First-principles data

formula	case	functional	Er effective coordination number	mean bond length at Er sites [Å]	Hf effective coordination number	mean bond length at Hf sites [Å]	O effective coordination number	mean bond length at O sites [Å]
vacancy-compensated Er-doped Pca2₁ HfO$_{2}$, Er on 6.25% of cation sites and vacancies on 1.56% of O sites	film constrained in plane to the (111) net of the polar phase, biaxially strained by -2%, own lowest-energy orientation, alloy modeled by one Hf$_{30}$Er$_{2}$O$_{63}$ SQS	r2SCAN+rVV10	6.3	2.228	6.7	2.115	3.4	2.119